Computed values

## CoO$_9$Se$_3$Sr$_2$ [No. 2]
r2SCAN+U results
bulk modulus: 47 GPa

## GaNiRuZn [No. 216]
r2SCAN results
bulk modulus: 197 GPa